1. rhombohedral InF3 in R-3c: AFQMC on cohesion (with the RPA's size correction) AFQMC atomization energy per atom 4.032 eV per atom, ratio of the correlation contribution to the total cohesive energy 30 % [experimental value: cohesive energy = 4.31 eV per atom (heats of formation)]
2. monoclinic CuZn2InSe4 in Cm: r2SCAN meta-GGA modulus of elasticity in shear 26 GPa, Young's modulus E 68 GPa
3. triclinic Li6Sn2O7 in P-1, (001) surface: r2SCAN meta-GGA surface formation energy 0.63 J m⁻²
4. tetragonal Fe9Ga in P4/mmm: r2SCAN meta-GGA bulk modulus B_0 165 GPa